First-principles data

Q: What does HISS give for Pd on Zr's site in monoclinic ZrO2 (space group P21/c) (net spin 1 μB at charge -1 and 0 μB at charge -2, in a metastable form at charge -2) (remark: a lower electronic state was found; such values missed their lab check)?
A: The luminescence band width at 0 K for capture of an electron by the defect with charge -1 is 0.58 eV.

Q: What does DD-r2SCAN give for C on O's site next to a vacancy of O in monoclinic HfO2 (space group P21/c) (on the O site with 4 Hf neighbours at a mean 2.20 Å and the O site with 3 Hf neighbours at a mean 2.08 Å, net spin 1 μB at charge +3 and 0 μB at charge +2, in a metastable form at charge +3) (remark: it has rearranged away from the named sites; one charge is never the lowest (negative U); such values missed their lab check)?
A: The luminescence band width at 0 K for capture of an electron by the defect with charge +3 is 0.48 eV.